1. amorphous In-Ga-Zn oxide (In:Ga:Zn = 1:1:4), O atom (neighbours Ga at 1.82 Å (which has 4 O), Zn at 1.92 Å (4 O), In at 2.19 Å (6 O)), defect-free, quenched sample 2, 1 eV broadening, energy scale calibrated to ZnO's measured peak: LAK with a full core hole on r2SCAN geometries (remark: such values missed their lab check; a learned potential made the glass) O K-edge absorption onset at a cross section of 0.25 Mb 531.78 eV, center of gravity of the O K-edge absorption from 528 to 548 eV 538.27 eV, E_peak (O K-edge XAS, peak 1 of 4) 534.5 eV, O K-edge XAS peak position (peak 2 of 4) 536.3 eV, hν at O K-edge XAS peak 3 of 4 538.8 eV, O K-edge XANES peak energy (peak 4 of 4) 540.9 eV
2. glassy InGaZnO₄, O atom (of a hydroxyl; neighbours Ga at 1.92 Å (which has 4 O), Zn at 2.16 Å (5 O); H at 0.975 Å; 0.97 Å from the defect) at interstitial H (charge +1; as a hydroxyl; nearest metals Ga at 2.3 Å, Zn at 2.4 Å, Zn at 2.6 Å, In at 2.8 Å and In at 2.8 Å), 1 eV broadening, energy scale calibrated to ZnO's measured peak: r2SCAN with half a core hole (remark: such values missed their lab check; a learned potential made the glass; includes a lasting rearrangement of the glass) O K-edge absorption onset at a cross section of 0.25 Mb 533.44 eV, center of gravity of the O K-edge absorption from 528 to 548 eV 539.89 eV, oxygen K-shell absorption peak energy Ep (only peak) 539.4 eV
3. amorphous InGaO_x (In/Ga = 3/1), O atom (neighbours Ga at 1.91 Å (which has 5 O), In at 2.09 Å (5 O), In at 2.35 Å (6 O), In at 2.40 Å (6 O); 2.88 Å from the defect) at an O vacancy (charge +2; the missing O was bonded to 2 In and 1 Ga; nearest metals In at 2.1 Å, Ga at 2.4 Å, In at 2.8 Å, In at 3.1 Å and In at 3.5 Å), 1 eV broadening, energy scale calibrated to ZnO's measured peak: r2SCAN with half a core hole (remark: such values missed their lab check; a learned potential made the glass; includes a lasting rearrangement of the glass) O K-edge absorption onset at a cross section of 0.25 Mb 531.53 eV, center of gravity of the O K-edge absorption from 528 to 548 eV 538.53 eV, E_peak (O K-edge XAS, peak 1 of 4) 535.5 eV, O K-edge XAS peak position (peak 2 of 4) 538.6 eV, hν at O K-edge XAS peak 3 of 4 541.8 eV, O K-edge XANES peak energy (peak 4 of 4) 544.4 eV
4. a-InGaZnO (In:Ga:Zn = 5:1:6), O atom (neighbours Ga at 1.91 Å (which has 3 O), Zn at 1.96 Å (4 O), Zn at 2.02 Å (4 O), Zn at 2.05 Å (4 O); 2.48 Å from the defect) at an O vacancy (charge 0; the missing O was bonded to 1 In, 1 Ga and 2 Zn; nearest metals Ga at 1.5 Å, In at 2.0 Å, Zn at 2.1 Å, Zn at 2.8 Å and Zn at 2.9 Å), 1 eV broadening, energy scale calibrated to ZnO's measured peak: r2SCAN with half a core hole (remark: such values missed their lab check; a learned potential made the glass) O K-edge absorption onset at a cross section of 0.25 Mb 532.40 eV, center of gravity of the O K-edge absorption from 528 to 548 eV 538.78 eV, E_peak (O K-edge XAS, peak 1 of 2) 536.3 eV, O K-edge XAS peak position (peak 2 of 2) 543.7 eV
5. amorphous In-Ga-Zn oxide (In:Ga:Zn = 5:1:3), O atom (of a hydroxyl; neighbours Ga at 1.90 Å (which has 4 O), Zn at 1.99 Å (4 O); H at 0.966 Å; 0.97 Å from the defect) at interstitial H (charge +1; as a hydroxyl; nearest metals Ga at 2.4 Å, Zn at 2.5 Å, Zn at 2.6 Å, Zn at 3.1 Å and Ga at 3.2 Å), 1 eV broadening, energy scale calibrated to ZnO's measured peak: r2SCAN with half a core hole (remark: such values missed their lab check; a learned potential made the glass; includes a lasting rearrangement of the glass) O K-edge absorption onset at a cross section of 0.25 Mb 534.35 eV, center of gravity of the O K-edge absorption from 528 to 548 eV 540.23 eV, E_peak (O K-edge XAS, peak 1 of 2) 538.0 eV, O K-edge XAS peak position (peak 2 of 2) 545.6 eV
6. a-InGaZnO (In:Ga:Zn = 10:1:1), O atom (neighbours In at 2.10 Å (which has 5 O), In at 2.15 Å (6 O), In at 2.19 Å (5 O), In at 2.32 Å (6 O)), defect-free, quenched sample 2, 1 eV broadening, energy scale calibrated to ZnO's measured peak: LAK with a full core hole on r2SCAN geometries (remark: such values missed their lab check; a learned potential made the glass) O K-edge absorption onset at a cross section of 0.25 Mb 531.80 eV, center of gravity of the O K-edge absorption from 528 to 548 eV 538.42 eV, E_peak (O K-edge XAS, peak 1 of 3) 533.6 eV, O K-edge XAS peak position (peak 2 of 3) 537.1 eV, hν at O K-edge XAS peak 3 of 3 541.5 eV
7. glassy In₂O₃, O atom (neighbours In at 2.14 Å (which has 5 O), In at 2.14 Å (5 O), In at 2.15 Å (5 O), In at 2.23 Å (5 O)), defect-free, quenched sample 4, 1 eV broadening, energy scale calibrated to ZnO's measured peak: LAK with a full core hole on r2SCAN geometries (remark: such values missed their lab check; a learned potential made the glass) O K-edge absorption onset at a cross section of 0.25 Mb 531.47 eV, center of gravity of the O K-edge absorption from 528 to 548 eV 538.55 eV, E_peak (O K-edge XAS, peak 1 of 2) 533.2 eV, O K-edge XAS peak position (peak 2 of 2) 538.8 eV
8. amorphous In-Zn oxide (In:Zn = 1:3), mean spectrum of 32 random O atoms, defect-free, 1 eV broadening, energy scale calibrated to ZnO's measured peak: LAK with a full core hole on r2SCAN geometries (remark: such values missed their lab check; a learned potential made the glass) O K-edge absorption onset at a cross section of 0.25 Mb 531.78 eV, center of gravity of the O K-edge absorption from 528 to 548 eV 538.45 eV, oxygen K-shell absorption peak energy Ep (only peak) 534.3 eV
9. amorphous Ga2O3, O atom (neighbours Ga at 1.86 Å (which has 5 O), Ga at 1.89 Å (4 O), Ga at 1.89 Å (4 O)), defect-free, quenched sample 3, 1 eV broadening, energy scale calibrated to ZnO's measured peak: r2SCAN with a full core hole (remark: such values missed their lab check; a learned potential made the glass) O K-edge absorption onset at a cross section of 0.25 Mb 533.37 eV, center of gravity of the O K-edge absorption from 528 to 548 eV 538.83 eV, E_peak (O K-edge XAS, peak 1 of 2) 534.9 eV, O K-edge XAS peak position (peak 2 of 2) 537.8 eV